cadmium(II) telluride was studied in r2SCAN meta-GGA, where its theoretical VBM–CBM gap equals 1.16 eV. Experimentally, it has a band gap of 1.56 eV (zincblende, 300 K).

Within r2SCAN meta-GGA, TaPt (100) (Pmma) (11.5 Å thick film) is found to have an average nearest-neighbor distance of 2.746 Å, a film thickness t from the outermost nuclear positions of 9.293 Å and a shortest nearest-neighbor distance of 2.719 Å.